{"compound": "Sc-substituted perovskite BaTiO₃ (1 Sc_Ti + 1 H_i per 8 f.u.)", "system": "most stable configuration found, fully relaxed, P1 symmetry, pseudocubic a ≤ b ≤ c, clamped single-domain values at 0 K", "method": "r2SCAN+rVV10 with PBEsol's Born charges and ε∞", "remark": "this method missed its lab check; functionals disagree over twofold along one direction; the cell is polar, so this may be a frozen ferroelectric's response", "lowest principal static k-value": 28.6, "middle eigenvalue of ε_static": 41.1, "highest principal value of the static permittivity tensor": 62.5}
{"compound": "SrTiO₃-based perovskite alloy with 2 Bi on the Sr sublattice and 2 Sc on the Ti sublattice per 8 formula units", "system": "single SQS, unstressed, space group Cc (No. 9), a ≤ b ≤ c (pseudocubic), single-domain, T = 0 K, strain held fixed", "method": "DFT-PBEsol", "remark": "the same calculation in r2SCAN+rVV10 missed its lab check; the cell is polar, so this may be a frozen ferroelectric's response; omits the quantum motion that keeps real SrTiO3 non-polar", "lowest principal static k-value": 34.1, "middle eigenvalue of ε_static": 52.1, "highest principal value of the static permittivity tensor": 83.5}